DFT results

According to SevenNet-l3i5 (machine-learned potential), TlBiSSe in C2/m, #12 has a G_H of 16.05 GPa and a VRH Young's modulus of 41.91 GPa.
According to DFT-LDA, PtNiSi₂ in Pmn2₁, #31 has an a-axis lattice constant of 3.486 angstrom, a unit-cell edge length b of 5.318 angstrom, a lattice constant c of 5.724 angstrom, a density of 9.700 g/cm³, a mean NN distance of 2.332 angstrom and a minimum interatomic distance of 2.329 angstrom.
According to DFT (PBEsol), Si₃Ge₂Sn in P3m1, #156 (remark: doubtful) has a C44 of 41.09 GPa, a polycrystalline Poisson's ratio ν (Hill average) of 0.245, a hardness (Vickers, empirical estimate) of 6.656 GPa, a polycrystalline longitudinal sound velocity of 5.609 km s⁻¹, a v_t (polycrystal) of 3.258 km s⁻¹ and a Debye temperature Θ_D from the average sound velocity of 377.4 K.
According to PBE+D3(BJ), substitutional Sn on the Al site in In₂GaAlN₄ in P3m1, #156 (1 in 4) has a calculated maximum gap around the Fermi energy of 0.333 eV and a calculated gap between the highest occupied and lowest unoccupied levels of 0.000 eV.
At the DFT (PBEsol) level, Ni₃C in R3̄c, #167 shows an a-axis lattice constant of 4.530 angstrom, a lattice constant c of 12.80 angstrom, a density of 8.236 g/cm³, a mean NN distance of 1.861 angstrom and a minimum interatomic distance of 1.861 angstrom. In the lab, it shows a = 4.553, c = 12.92 Å. In the lab, Ni3C (trigonal, R-3c) shows a density of 7.957 g/cm³.
At the r2SCAN meta-GGA level, the (110) surface of Pd in Fm-3m (5.5 Å film) (remark: doubtful: it includes the strain energy of another functional's geometry) shows a surface energy of 1.86 J/m². As measured, Pd (fcc, Fm-3m) has a mean surface energy of 2.1 J/m².
At the SevenNet-0 (machine-learned potential) level, Ba substituting for La (site 2 of 2) in cubic La2O3 in Ia-3 (1 in 16) shows an energy of substitution of 3.31 eV.
At the DFT-LDA level, a two-dimensional structure of SbGaSe₂Te in Cm, #8 (1 layer) shows an electronic density of states near the Fermi level (within about 0.2 eV) of 0.115 states/eV per atom.